Simulation summary

## slab of Si(110) whose top-layer atoms are each capped with one H, etch step (*Si)(*SiH)2SiF + HF(g) + NH3(g) → (*Si)(*SiH)SiF2 + *SiH2 + NH3(g) (HF breaking the Si-Si chain bond, with NH3 as the proton's relay), 1.25 nm² cell
transition-state theory on HSE06-D3(BJ)//r2SCAN+rVV10 with a ωB97M-V cluster correction results
remark: r2SCAN+rVV10 missed its lab check on barriers
log10 of the rate constant in s⁻¹ for reaction from the adsorbed state at 25 °C: -11.6
log10 of the rate constant in s⁻¹ for reaction from the adsorbed state at 250 °C: -1.6
log10 of the rate constant in s⁻¹ for reaction from the adsorbed state at 600 °C: 3.8

## otherwise H-terminated Si(001)-(2×1), reaction Si3H8(g) → Si2H5* + SiH3* (dissociative adsorption) at the two atoms of one dimer (bare Ge and bare Ge), 2.36 nm² cell
transition-state theory on ωB97M-V//r2SCAN+rVV10 results
remark: r2SCAN+rVV10 missed its lab check on barriers
log10 of the rate constant in s⁻¹ from the adsorbed state at 800 °C: 9.6
log10 of the rate constant in s⁻¹ from the adsorbed state at 1000 °C: 9.8

## silanol-terminated SiO2(101) in the α-cristobalite structure, αOH = 4.9 OH/nm² (single silanols only), reaction O-GaMe2* + H2O → O-GaMe(OH)* + CH4 (co-reactant's ligand exchange; following O-H* + GaMe3 → O-GaMe2* + CH4; the grafted Ga is bonded to one O and one OH of the surface), 1.63 nm² cell
transition-state theory on RPBE//r2SCAN+rVV10 results
remark: r2SCAN+rVV10 missed its lab check on barriers
log10 of the rate constant in s⁻¹ from the adsorbed state at 300 °C: 1.4
log10 of the rate constant in s⁻¹ from the adsorbed state at 400 °C: 2.9